Simulation summary

Formula, Symmetry, Method, Remark, Result
Y2Al3Si2, C2/m, DFT (r2SCAN), -, percent change of axes for 1 percent of volume (a) 0.34; percent change of axes for 1 percent of volume (b) 0.29; percent change of axes for 1 percent of volume (c) 0.38
Ag2 F6 Ir1, C2/m, DFT (r2SCAN), "In frozen waves, with the same functional and other k-points, the mode nearest to the one at 582i cm⁻¹ lies at 556i, so that frequency is doubtful", percent change of axes for 1 percent of volume (a) -0.06; percent change of axes for 1 percent of volume (b) 0.22; percent change of axes for 1 percent of volume (c) 0.82
Al1 Fe1, P4/mmm, DFT (r2SCAN), -, percent change of axes for 1 percent of volume (a) 0.45; percent change of axes for 1 percent of volume (c) 0.10
N2 Sc1 Ti2, Immm, DFT (r2SCAN), -, percent change of axes for 1 percent of volume (a) 0.31; percent change of axes for 1 percent of volume (b) 0.23; percent change of axes for 1 percent of volume (c) 0.46